Calculated properties

According to LC-ωPBE-D3(BJ)/SMD//B3LYP-D4, scission of the Zn-O linkage in Zn(OH)(H2O)2-OZn(OH)(H2O)2, a cluster model for an oxide containing In, Ga, Zn or Sn such as IGZO or ITO, by H2C2O4 in water (microsolvated by 3 extra waters, 1 mol/L etchant, metal binds the entering ligand first) (remark: this method missed its lab check; no saddle was found, so a constrained structure stands in for it; includes the metal's uptake of water; the metal may hold too few waters; forms with a further bridge, which can be much lower, were left out) has a Gibbs free energy of TS2 (Zn–O bond formation) relative to the separated reactants at 25 °C of -75.9 kJ mol⁻¹.

According to LC-ωPBE-D3(BJ)/SMD//B3LYP-D4, the scission of the Si–O bond of Si(CF3)(OH)2-OSiH3, a cluster model of a low-κ film or a silane monolayer, by HF together with H3O⁺ in water (3 additional explicit water molecules, 1 M preassociated etchant, associative pathway) (remark: this method missed its lab check; in ωB97M-V/SMD it lies below a neighboring minimum, so is no barrier from that side) has a G(TS2) − G(separated reactants) for H transfer at 25 °C of 25.8 kJ mol⁻¹.

At the LC-ωPBE-D3(BJ)/SMD//B3LYP-D4 level, the aqueous Si(GeH3)(SiH3)(OH)-GeH3 + F⁻ reaction (Si–Ge cleavage, SiGe cluster model) (associative pathway, 3 additional explicit waters, etchant concentration 1 mol/L) (remark: this method missed its lab check; no saddle was found, so a constrained structure stands in for it) shows a ΔG of TS2 vs. separated reactants (Si–Ge cleavage, 25 °C) of 70.3 kJ mol⁻¹.

According to ωB97M-V/C-PCM//B3LYP-D4, neutral In–As bond hydrolysis in In(OH)2(H2O)–AsH2 (InAs cluster model) in water (neat H₂O, hydrolytic route, 4 added explicit H₂O) (remark: this method missed its lab check; in ωB97M-V/SMD it lies below a neighboring minimum, so is no barrier from that side; includes the metal's uptake of water; the metal may hold too few waters) has a ΔG of TS2 vs. separated reactants (In–As cleavage, 25 °C) of 29.8 kJ mol⁻¹.

According to DLPNO-CCSD(T)/CBS//B3LYP-D4 plus ωB97M-V/SMD solvation, SiH3-GeH3 + NH4⁺/F⁻ (aqueous Si–Ge cleavage, SiGe cluster model) (3 additional explicit water molecules, 1 M preassociated etchant, associative pathway) (remark: this method missed its lab check; no saddle was found, so a constrained structure stands in for it) has a ΔG of TS2 vs. separated reactants (Si–Ge cleavage, 25 °C) of 67.1 kJ mol⁻¹ and a Gibbs free energy of TS3 (Si-O bond formation) relative to the separated reactants at 25 °C of 71.2 kJ mol⁻¹.

At the ωB97M-V/C-PCM//B3LYP-D4 level, aqueous-phase Si–O bond cleavage by H2O, aided by NH3, in the SiO_xN_y model cluster Si(NH2)3-OSiH3 (associative pathway, 3 additional explicit waters, etchant concentration 1 mol/L) (remark: this method missed its lab check; in ωB97M-V/SMD it lies below a neighboring minimum, so is no barrier from that side) shows a G(TS2) − G(separated reactants) for H transfer at 25 °C of 60.8 kJ mol⁻¹.

According to ωB97M-V/SMD//B3LYP-D4, the breaking of the Si-N bond by HF2⁻(aq) in SiN_x modeled as the cluster SiF3-NHSiH3 (associative pathway, 2 additional explicit waters, etchant concentration 1 mol/L) (remark: this method missed its lab check; in ωB97M-V/SMD it lies below a neighboring minimum, so is no barrier from that side) has a G(TS2) − G(separated reactants) for H transfer at 25 °C of -8.8 kJ mol⁻¹ and a Gibbs free energy of TS3 (Si–O bond formation with H transfer) relative to the separated reactants at 25 °C of -5.1 kJ mol⁻¹.

According to LC-ωPBE-D3(BJ)/SMD//B3LYP-D4, B–O bond cleavage in B(OH)2-OSi(OH)3 (a borosilicate glass cluster model) by HF2⁻ in aqueous solution (associative pathway, 6 additional explicit waters, etchant concentration 1 mol/L) (remark: this method missed its lab check; in ωB97M-V/SMD it lies below a neighboring minimum, so is no barrier from that side) has a G(TS2) − G(separated reactants) for H transfer at 25 °C of 14.2 kJ mol⁻¹.

At the ωB97M-V/C-PCM//B3LYP-D4 level, acidic Ge–Se hydrolysis (cluster: GeH2(OH)-SeGeH3, model for: GeSe, etchant: aq. H3O⁺) (associative pathway, 3 additional explicit waters, etchant concentration 1 mol/L) (remark: this method missed its lab check; the vibrations don't confirm a saddle; probably too high, as the hydronium must stay beside the bond) shows a Gibbs free energy of TS2 (Ge–O bond formation) relative to the separated reactants at 25 °C of 123.3 kJ mol⁻¹.

According to r²SCAN-D4/SMD//B3LYP-D4, H3PO4-mediated Ge–O bond scission in the SiGe model cluster GeH(SiH3)2-OH in water (associative pathway, 3 additional explicit waters, etchant concentration 1 mol/L) (remark: this method missed its lab check; no saddle was found, so a constrained structure stands in for it) has a ΔG of TS2 vs. separated reactants (Ge–O cleavage, 25 °C) of 15.0 kJ mol⁻¹.

At the r²SCAN-D4/SMD//B3LYP-D4 level, the aqueous cleavage of the Ge-Ge bond of GeH2-Ge on an edge of a ten-atom cage cut from germanium and capped with H, as on a (100) face (a cluster model of germanium) by water (direct pathway with no adduct intermediate, in pure water, 3 extra water molecules treated explicitly) (remark: this method missed its lab check; in ωB97M-V/SMD it lies below a neighboring minimum, so is no barrier from that side) shows a G(TS2) − G(separated reactants) for H transfer at 25 °C of 134.7 kJ mol⁻¹.

At the ωB97M-V/SMD//B3LYP-D4 level, the aqueous cleavage of the Hf-O bond of Hf(OH)3-OZr(OH)3 (a cluster model of doped or mixed HfO2) by HCl (3 further explicit waters, etchant at 1 mol/L, its parts already together, a path on which the metal first binds the new group) (remark: this method missed its lab check; includes the metal's uptake of water; the metal may hold too few waters; forms with a further bridge, which can be much lower, were left out) shows a ΔG of TS2 vs. separated reactants (Hf–O cleavage, 25 °C) of -80.2 kJ mol⁻¹.

According to LC-ωPBE-D3(BJ)/SMD//B3LYP-D4, the aqueous cleavage of the Si-O bond of Si(CH3)(OH)2-OSi(OH)3 (a cluster model of a low-k organosilicate) by two HF (3 further explicit waters, etchant at 1 mol/L, its parts already together, associative path) (remark: this method missed its lab check; in ωB97M-V/SMD it lies below a neighboring minimum, so is no barrier from that side) has a free energy of the second transition state (Si–O bond breaking and 2 hydrogen transfers) with respect to the isolated reactants at 25 °C of 54.5 kJ mol⁻¹.

According to ωB97M-V/SMD//B3LYP-D4, the aqueous Y(OH)F(H2O)-OY(OH)2(H2O) + F⁻ reaction (Y–O cleavage, Y2O3 cluster model) (microsolvated by 3 extra waters, 1 mol/L etchant, metal binds the entering ligand first) (remark: this method missed its lab check; in ωB97M-V/SMD it lies below a neighboring minimum, so is no barrier from that side; includes the metal's uptake of water; the metal may hold too few waters; forms with a further bridge, which can be much lower, were left out) has a free energy of the second transition state (Y–O bond breaking and hydrogen transfer) with respect to the isolated reactants at 25 °C of -54.9 kJ mol⁻¹.

At the ωB97M-V/C-PCM//B3LYP-D4 level, neutral Ge–Si bond hydrolysis in Ge(SiH3)(OH)2–SiH3 (SiGe cluster model) in water (direct pathway with no adduct intermediate, in pure water, 6 extra water molecules treated explicitly) (remark: this method missed its lab check; in ωB97M-V/SMD it lies below a neighboring minimum, so is no barrier from that side) shows a ΔG(TS2, 2 H transfers) vs. separated reactants at 25 °C of 147.6 kJ mol⁻¹.

At the r²SCAN-D4/SMD//B3LYP-D4 level, aqueous-phase B–O bond scission by H2O in the B(OH)2–OSi(OH)3 cluster model of borosilicate glass (associative reaction in pure water with 4 more waters included explicitly) (remark: this method missed its lab check; in ωB97M-V/SMD it lies below a neighboring minimum, so is no barrier from that side) shows a G(TS2) − G(separated reactants) for H transfer at 25 °C of 24.9 kJ mol⁻¹.

According to ωB97M-V/SMD//B3LYP-D4, aqueous Si-Br scission on post-halogen-etch Si (SiH(SiH3)2-Br cluster) with F⁻ as the attacking species (associative pathway, 3 additional explicit waters, etchant concentration 1 mol/L) (remark: this method missed its lab check; no saddle was found, so a constrained structure stands in for it) has a ΔG of TS2 vs. separated reactants (Si–Br cleavage, 25 °C) of -43.2 kJ mol⁻¹.

According to ωB97M-V/C-PCM//B3LYP-D4, the aqueous cleavage of the Si-O bond of Si(CH3)2-O in the ring Si(CH3)2O(SiH2O) (a cluster model of a low-k organosilicate) by HF with H3O⁺ (3 additional explicit water molecules, 1 M preassociated etchant, associative pathway) (remark: this method missed its lab check; in ωB97M-V/SMD it lies below a neighboring minimum, so is no barrier from that side) has a G(TS2) − G(separated reactants) for H transfer at 25 °C of 39.6 kJ mol⁻¹.

At the ωB97M-V/C-PCM//B3LYP-D4 level, the rupture of the Si–N linkage of Si(NH2)3–NHSiF3 (a molecular model of silicon nitride) by HF and H3O⁺ acting together in water (3 additional explicit water molecules, 1 M preassociated etchant, associative pathway) (remark: this method missed its lab check; in ωB97M-V/SMD it lies below a neighboring minimum, so is no barrier from that side) shows a ΔG(TS2, 2 H transfers) vs. separated reactants at 25 °C of -67.7 kJ mol⁻¹.

According to LC-ωPBE-D3(BJ)/SMD//B3LYP-D4, scission of the Ge–O linkage in Ge(GeH3)3–OGeH3 (cluster representing the native oxide on Ge) by H3PO4 in water (associative pathway, 3 additional explicit waters, etchant concentration 1 mol/L) (remark: this method missed its lab check; no saddle was found, so a constrained structure stands in for it) has a ΔG of TS2 vs. separated reactants (Ge–O cleavage, 25 °C) of 21.7 kJ mol⁻¹.